Calculated properties

vacancy on the Si site near the SiO₂-on-4H-SiC(11̄00) interface, 2.8 Å into the 4H-SiC from interface 1, at a site bonded to 4 C by DFT-HSE06 (remark: one site in one model) => net spin moment (charge state -2) 2 μB, shortest distance across the vacancy, C-C (charge state -2) 3.28 Å, largest Hirshfeld spin of one atom, on C (charge state -2) 0.55 μB